First-principles data

Formula & Symmetry & Functional & Remark & Static dielectric constant ε0 & observed \\
\hline
MgHgS2 & Pmc21 & PBEsol & doubtful & 11.3 & - \\
MgZn5GeO8 & Immm & PBEsol & - & 15.9 & - \\
InAl2P2Sb & I-4m2 & PBEsol & doubtful & 12.9 & - \\
B1 KI & - & PBEsol & - & 5.5 & static permittivity = 5.1 (table mostly at 300 K) \\
GaSi2GeC3N & Pm & PBEsol & - & 11.0 & - \\
Mg6SSe5 & C2/m & GAM & - & 35.6 & - \\
CuAgB2S4 & I-4 & PBEsol & - & 9.9 & - \\
Cs2AuH5 & I4mm & PBEsol & doubtful & 6.3 & - \\
NaAlSnPbO6 & R3 & PBEsol & doubtful & 12.7 & - \\
BaSrMgS2I2 & I4mm & PBEsol & - & 14.2 & - \\
Ag2Ga2GeO6 & C2/m & PBEsol & doubtful & 9.0 & - \\
MgHgZnCdS4 & Cm & PBEsol & doubtful & 11.0 & - \\
BeZn3Te2S2 & Cmm2 & PBEsol & doubtful & 10.3 & - \\
YTaN2O & Pmc21 & PBEsol & - & 25.7 & - \\
SrPbZr3O8 & Cm & PBEsol & - & 20.4 & - \\
Sc4Al3N7 & R3m & r2SCAN+D3(BJ) & - & 32.7 & - \\
Ga6P5As & C2 & PBEsol & - & 13.1 & - \\
NaAlSn2O6 (sodium aluminum tin oxide) & R3 & PBEsol & - & 10.7 & - \\
Sn2GeSiO8 & P2/m & r2SCAN & - & 13.1 & - \\
CsRbLi2Cd2Te4 & C222 & PBEsol & - & 11.5 & - \\
Ca2Zr3O8 & C2/m & PBEsol & - & 16.2 & - \\
BaSr3O3 & R3m & N12 & doubtful & 21.6 & - \\
MgTl2ZnF6 & P4/mmm & PBEsol & - & 18.6 & - \\
MgCd3Sn2O8 (magnesium cadmium tin oxide) & Pm & PBEsol & doubtful & 14.9 & - \\
CaIn2PbBr6 & R3 & PBEsol & - & 14.2 & - \\
CsRbOsO4 & I-4 & PBEsol & - & 5.1 & - \\
Mg2Zn4GeO8 & I4/mmm & PBEsol & - & 14.1 & - \\
In3AlGa2P6 (indium aluminum gallium phosphide) & Cm & PBEsol & doubtful & 13.1 & - \\
Li2RaSiS4 & I-42m & PBEsol & - & 9.0 & - \\
MgAg2I4 (magnesium silver iodide) & I-42m & PBEsol & - & 6.1 & - \\
MgBeZn2O4 (magnesium beryllium zinc oxide) & I-42m & PBEsol & - & 8.1 & - \\
Al5InP2As3Sb & Pmm2 & PBEsol & doubtful & 12.4 & - \\